| Crystal | Space group | Case | Method | Result |
|---|---|---|---|---|
| Ti3VNi4 | P4/mmm, #123 | - | r2SCAN meta-GGA | average DOS within approximately ±0.2 eV of the Fermi level 1.267 states/eV per atom |
| InGeBi | Cm, #8 | using the InGeSb cell parameters | r2SCAN meta-GGA | average DOS within approximately ±0.2 eV of the Fermi level 0.382 states/eV per atom; polycrystalline shear modulus in the Voigt-Reuss-Hill approximation 23.17 GPa; Young's modulus (Voigt–Reuss–Hill average) 61.95 GPa; isotropic Poisson ratio (VRH) 0.337; polycrystalline longitudinal elastic wave velocity v_l 3.272 km s⁻¹; aggregate shear-wave velocity V_S 1.623 km s⁻¹ |